Calculated properties

Mg2AlGaTe2Se3 [C2/m] by r2SCAN+D3(BJ) => energy of mixing from Mg2Ga2Te2Se3 and Mg2Al2Te2Se3 in the P-3m1 structure -0.172 meV/atom